First-principles data

VPt4Si5 (vanadium platinum silicide) (P3m1, trigonal) | DFT-PBEsol | density of states within about 0.2 eV of the Fermi energy 0.385 states/eV per atom
Pt3Si (Pm-3m) | DFT-HSE06 | density of states within about 0.2 eV of the Fermi energy 0.264 states/eV per atom | mean magnitude of the group velocity on the Fermi surface 3.992 10⁵ m/s | Voigt–Reuss–Hill shear modulus 67.10 GPa | VRH-averaged elastic modulus E 185.2 GPa | elastic stiffness coefficient c11 330.4 GPa | elastic stiffness coefficient c12 222.1 GPa
intermetallic Ba2Pt3HgSn4 (P-4m2, tetragonal) | MS-PBEl (remark: doubtful) | density of states within about 0.2 eV of the Fermi energy 0.426 states/eV per atom
Sc5SeP4 (R-3m) | DFT-PBEsol | density of states within about 0.2 eV of the Fermi energy 0.214 states/eV per atom
TiSe3 (titanium selenide) (Cmcm, orthorhombic), -2.4% biaxial strain in the (010) plane | r2SCAN+D3(BJ) | density of states within about 0.2 eV of the Fermi energy 0.159 states/eV per atom | elastic strain energy 11.46 meV atom⁻¹ | average of the two in-plane principal stresses (tension taken as positive) -3.217 GPa
intermetallic Nb4VCu5 (P4/mmm, tetragonal) | GAM | density of states within about 0.2 eV of the Fermi energy 1.089 states/eV per atom
WC-type ZrTe | WC | density of states within about 0.2 eV of the Fermi energy 0.157 states/eV per atom | mean magnitude of the group velocity on the Fermi surface 2.880 10⁵ m/s
Ge2HfSe2Te2 (C2/m) | rev-vdW-DF2 | density of states within about 0.2 eV of the Fermi energy 0.130 states/eV per atom